According to PBE, the (100) surface of HfZr₂N₃ (space group P2₁/m, No. 11) (11.2 Å film) has a work function of 3.77 eV.

According to PBE, the (001) surface of CrB-type scandium monosilicide (space group Cmcm, No. 63) (7.3 Å film) has a work function of 3.62 eV.